formula	space group	method	mean Bader basin volume V_Bader of Ho [Å^3]	mean Bader basin volume V_Bader of Rh [Å^3]	mean Bader basin volume V_Bader of In [Å^3]
In8RhHo2	P4/mmm	DFT-r2SCAN	17.9	21.2	24.7